Simulation summary

According to r²SCAN+DMFT at 600 K, paramagnetic, with an assumed rate for phonons, Ca4Ru6O19 (space group I23) (double counting: following, bands: r2scan, kelvin: 600) has a dc resistivity ρ at T = 600 K (DMFT) of 447 uOhm cm.
According to r²SCAN+DMFT at 600 K with a fixed double counting, paramagnetic, with an assumed rate for phonons, Fe4AlGe (space group P3m1) (double counting: fixed, bands: r2scan, kelvin: 600) has a dc resistivity ρ at T = 600 K (DMFT) of 179 uOhm cm and a DMFT Seebeck coefficient at 600 K of 13.2 uV/K.
According to r²SCAN+DMFT at 600 K with a fixed double counting, paramagnetic, with an assumed rate for phonons, Mo6Fe11C5 (space group C2/m) has a dc resistivity ρ at T = 600 K (DMFT) of 92 uOhm cm and a paramagnetic-state thermoelectric power at 600 K from dynamical mean-field theory of 1 uV/K.
According to r²SCAN+DMFT at 600 K with a fixed double counting, paramagnetic, with an assumed rate for phonons, CaMn2Ge2 (space group I4/mmm) has a dc resistivity ρ at T = 600 K (DMFT) of 334 uOhm cm.